DFT results

| formula | space group | system | method | result |
|---|---|---|---|---|
| GdPdTl | P-62m, No. 189 | - | PBEsol | calculated band gap 0.0 eV |
| InNbO3 | - | Va_Nb (q = 0) defect in a sheet, 30-atom cell | r²SCAN | height between the outermost atoms 4.785 Å; mean outward shift of the defect site's first shell of neighbours 0.212 Å; largest shift of a host atom 1.617 Å |